| compound | symmetry | case | theory | result |
|---|---|---|---|---|
| NiAgIn₂ | #11 | - | LDA | DOS within ~0.2 eV of E_F 0.453 states/eV per atom |
| WNiRu₃ | #8 | - | RPA@r2SCAN | E_form 0.06 eV/atom |
| InB₆N₄As₃ | #44 | (010) biaxial strain, ε = -0.8% | r2SCAN | mean atomic volume 10.2 A^3/atom |
| ScRuZn₅ | #123 | (001) biaxial strain, ε = +2.4% | r2SCAN+D3(BJ)-ATM | DOS within ~0.2 eV of E_F 0.580 states/eV per atom; elastic strain energy 4.021 meV atom⁻¹; average in-plane stress (σ_xx + σ_yy)/2 (tensile > 0) 1.628 GPa |